First-principles data

At the LAK on r²SCAN geometries level, a Zn atom (bonded to 4 O; 3.71 Å from the defect) at an O vacancy holding one H (charge +1; as H on metal; the missing O was bonded to 2 In and 2 Zn; nearest metals In at 2.0 Å, Zn at 2.2 Å, Zn at 2.2 Å, In at 2.6 Å and Zn at 3.2 Å) in amorphous form of InGaZnO4 (remark: such values missed their lab check; a learned potential made the glass) shows a ⁶⁷Zn quadrupole coupling constant (C_Q) of 35.7 MHz.